Calculated properties

Within transition-state theory on rev-vdW-DF2//r2SCAN+rVV10, the reaction C2H5S* → C2H5* + S* at a full inhibitor layer of diethyl disulfide (bound by Et2S2 → 2 C2H5S*; 2.8 per nm²) on bare TiN(100) surface (1.78 nm² cell) (remark: r2SCAN+rVV10 missed its lab check on layers' densities and losses; a lower path may exist; with estimated vibrations) is found to have a log10 of the rate constant of the forward reaction in s⁻¹ (250 °C) of -4.7.
The reaction C8H11O2Si* + H* → C6H6 + C2H6O2Si* at a full inhibitor layer of trimethoxy(phenyl)silane (bound by SiPh(OMe)3 + H* → SiC8H11O2* + CH4O; 2.5 per nm²) on amorphous HfO2 film surface with an areal OH density of 6.7/nm² (1.19 nm² cell) was studied in transition-state theory on rev-vdW-DF2//r2SCAN+rVV10 (remark: r2SCAN+rVV10 missed its lab check on layers' densities and losses; one patch of a glass that a learned potential made; other bonds change too; with estimated vibrations), where its log10 of the rate constant of the forward reaction in s⁻¹ (250 °C) equals -3.4.